Simulation summary

Task: estimate the r2SCAN+U result for AlFeF6 (R-3, #148).
Answer: volume 12 Å³ per atom

Task: estimate the HSE06, on r2SCAN's cells result for InAsF6 (R-3, #148).
Answer: HSE06 gap's slope with pressure -209.2 meV per GPa and slope of the HSE06 band gap with the logarithm of the volume 4.04 eV